DFT results

Task: estimate the MACE-MPA-0 (machine-learned potential) result for Cd substituting for Mg (site 2 of 2) in Mg3Sc9O2 (P-3m1) (1 in 6).
Answer: substitution energy -0.68 eV

Q: What does r2SCAN give for Pb substituting for Nb (7-fold site) in Nb5Se4 (I4/m) (1 in 15)?
A: The substitution energy is 3.21 eV.

Q: What does r2SCAN give for the point defect Al_Zn (next to 4 Te) in Zn5SSe2Te2 (I-4m2, tetragonal) (1/15 substitution)?
A: The substitution energy is 1.58 eV.

Q: What does PET-MAD-S 1.6 (machine-learned potential) give for Cd substituting for Au in CaPd2Au4 (I4/mmm) (1 in 16)?
A: The substitution energy is -0.37 eV.

Task: estimate the HSE06 result for the point defect Zr_Ca in brownmillerite-type dicalcium aluminate (1/8 substitution).
Answer: substitution energy 3.23 eV

Q: What does PET-OMat-S (machine-learned potential) give for the point defect Te_P in CuPS (Pnma, orthorhombic) (1/8 substitution)?
A: The substitution energy is 1.37 eV.

Q: What does OFR2 give for the point defect In_Ti in Ti3Pt (Pm-3n, cubic) (1/24 substitution) (remark: doubtful: it includes the strain energy of another functional's geometry)?
A: The substitution energy is 0.52 eV.

Q: What does PBEsol give for Cd substituting for Al (next to 6 Al and 8 Ni) in PtNi2CuAl4 (P4mm) (1 in 16)?
A: The substitution energy is 1.43 eV.